Computed values

According to GLLB-SC, CuPt-ordered GaAlAs2 (R3m) (at 0.5 GPa) has a calculated minimum direct energy gap of 1.342 eV.
According to DFT (PBE), As4CrRb7 (Pmn21) has a calculated Eg sampled on the k-grid (possibly larger than the full-zone gap, set to 0 when less than 0.1 eV) of 0.00 eV.
At the r²SCAN+D3(BJ) level, As3Ga2In4Sb3 (Amm2) (under 1.5 GPa) shows an electronic DOS in a window of about ±0.4 eV centered on the Fermi energy of 0.269 states/eV per atom.
According to SevenNet-0 (machine-learned potential), CMg2OSr (P3m1) ((10-10) biaxial strain, ε = -1.6%) (remark: without LO-TO splitting) has a highest Γ-point phonon frequency of 546 cm-1.
According to WC, cubic cesium lead bromide ((111) biaxial strain, ε = +2%) has a calculated minimum direct energy gap of 1.645 eV.
At the DFT (PBEsol) level, ordered Hf0.25Ti0.75O2 (C2/m) ((100) biaxial strain, ε = -1%) (remark: doubtful) shows an electron effective mass m* of 0.90 m_e.
At the PET-MAD-S 1.6 (machine-learned potential) level, ordered Si1.5Ge1.5N4 (R3) shows an atomic volume of 10.4 Å^3/atom.
At the DFT (PBE) level, Cu3Au-type Ir3Ta shows an elastic constant C44 of 254.0 GPa, a Poisson's ratio νH in the Hill approximation of 0.235, a vL (polycrystal) of 5.381 km/s, a polycrystalline shear wave velocity of 3.165 km/s and a θD from the mean sound velocity of 422.6 K.